Compound & Symmetry & System & Method & Remark & Substitution energy [eV] \\
\hline
scandium & Fm3̄m & Ta on a lattice site, sublattice concentration 1/27 & PBEsol & - & 0.45 \\
cristobalite-type boron orthophosphate & - & substitutional Si on the P site, sublattice concentration 1/5 & optB88-vdW & doubtful: it includes the strain energy of another functional's geometry & 0.91 \\
Cd3HgZn2S6 & Cm & In substituting for Cd (site 2 of 3), 1 in 9 & SevenNet-0 (machine-learned potential) & - & -0.17 \\
SnPtS4 & P-3m1 & Sb substituting for S (next to 3 Pt), 1 in 16 & PET-OMat-S+D3(BJ) (machine-learned potential) & - & 0.77 \\
Ge3Si & P3m1 & Al substituting for Si (site 2 of 2), 1 in 8 & PBEsol & - & 0.24 \\
titanium mononitride & I4/mmm & substitutional F on the N site, doped at 1 in 16, biaxially strained by +0.75% in the (001) plane & PET-MAD-S 1.6 (machine-learned potential) & - & -0.31 \\
HgSiN₂ & R3m & substitutional Ge on the Si site, sublattice concentration 1/7 & PBEsol & - & 1.66 \\
ordered Si₀.₅Ge₀.₅ & R3̄m & substitutional Ga on the Si site, sublattice concentration 1/14 & PBE+D3(BJ) & doubtful: it includes the strain energy of another functional's geometry & 0.45 \\